Calculated properties

Within DFT-LDA, Sn2MoNbS8 (space group Pmm2) (biaxially strained by +2.25% in the (010) plane, cell otherwise fixed) (remark: doubtful: it includes the strain energy of another functional's geometry) is found to have an energy difference ΔE with respect to the unstrained lattice of 14.57 meV per atom.
RbSn2AsBr2 (space group P-6m2) (+1.5% shear strain between [1-100] and [11-20]) was studied in GGA-PBEsol, where its energy difference ΔE with respect to the unstrained lattice equals 0.168 meV per atom and its shearing stress equals 0.119 GPa.
NaYBi6 (space group P4/mmm) (+2.25% uniaxial strain along [001], other dimensions held) was studied in PET-OMAD-S (machine-learned potential), where its energy difference ΔE with respect to the unstrained lattice equals 2.742 meV per atom and its applied uniaxial stress (σ > 0 for tension) equals 1.311 GPa.
Within SevenNet-0 (machine-learned potential), ordered In0.25Ga0.25Al0.5N (space group Cm) (biaxially strained by +2% in the (001) plane, cell otherwise fixed) is found to have an energy difference ΔE with respect to the unstrained lattice of 11.96 meV per atom and a mean in-plane stress σ_∥ (positive = tensile) of 7.488 GPa.
ZnY2O4 (space group R3m) (biaxially strained by -4.5% in the (11-20) plane, cell otherwise fixed) was studied in PET-OMat-S (machine-learned potential), where its energy difference ΔE with respect to the unstrained lattice equals 48.65 meV per atom and its mean in-plane stress σ_∥ (positive = tensile) equals -13.04 GPa.
ordered Hg0.5Zn0.5Se0.5Te0.5 (space group R3m) (under uniaxial strain of -3% in the [0001] direction, other dimensions fixed) was studied in PW91, where its energy difference ΔE with respect to the unstrained lattice equals 7.487 meV per atom and its applied uniaxial stress (σ > 0 for tension) equals -2.785 GPa.
dolomite-type MgCdC2O6 (space group R-3) (+3.6% shear strain between [1-100] and [0001]) was studied in WC, where its energy difference ΔE with respect to the unstrained lattice equals 1.835 meV per atom and its shearing stress equals 1.548 GPa.
ordered InTe0.5S0.5 (space group Fmmm) (under uniaxial strain of +1.6% in the [001] direction, other dimensions fixed) was studied in GGA-PBEsol, where its energy difference ΔE with respect to the unstrained lattice equals 0.508 meV per atom and its applied uniaxial stress (σ > 0 for tension) equals 0.590 GPa.
Within PET-OMAD-S (machine-learned potential), Ag6GeCrS8 (space group Pm) (+2% biaxial strain in the (010) plane, other dimensions held) is found to have an energy difference ΔE with respect to the unstrained lattice of 7.400 meV per atom and a mean in-plane stress σ_∥ (positive = tensile) of 2.657 GPa.
Within PET-MAD-S 1.6 (machine-learned potential), Ag2Tl2AsCl (space group Pmn21) (+2% uniaxial strain along [001], other dimensions held) is found to have an energy difference ΔE with respect to the unstrained lattice of 1.476 meV per atom and an applied uniaxial stress (σ > 0 for tension) of 0.835 GPa.
alpha-quartz silicon dioxide ((0001) plane strained biaxially by -4.5%) was studied in PBEsol+D3(BJ), where its energy difference ΔE with respect to the unstrained lattice equals 15.85 meV per atom and its mean in-plane stress σ_∥ (positive = tensile) equals -4.659 GPa.
A sheet of SnPtSe4 (+2% biaxial strain in its plane) was studied in PET-MAD-S 1.6 (machine-learned potential), where its energy difference ΔE with respect to the unstrained lattice equals 8.804 meV per atom and its average in-plane stress σ_2D (+ tensile, − compressive) equals 1.637 N/m.
SnNaN (space group P6_3mc) (under uniaxial strain of -3% in the [0001] direction, other dimensions fixed) was studied in revPBE, where its energy difference ΔE with respect to the unstrained lattice equals 4.818 meV per atom and its applied uniaxial stress (σ > 0 for tension) equals -2.629 GPa.
Within GGA-PBE, t-hafnia (uniaxially strained by -1% along [001]) is found to have an energy difference ΔE with respect to the unstrained lattice of 1.106 meV per atom and an applied uniaxial stress (σ > 0 for tension) of -2.834 GPa.
Si2GeO6 (space group C222) ((100) plane strained biaxially by -1.5%) was studied in GGA-PBE, where its energy difference ΔE with respect to the unstrained lattice equals 3.305 meV per atom and its mean in-plane stress σ_∥ (positive = tensile) equals -2.373 GPa.
W3TaSe8 (space group Pmm2) ((010) plane strained biaxially by +3%) was studied in PBE+D3(BJ), where its energy difference ΔE with respect to the unstrained lattice equals 24.13 meV per atom and its mean in-plane stress σ_∥ (positive = tensile) equals 6.097 GPa.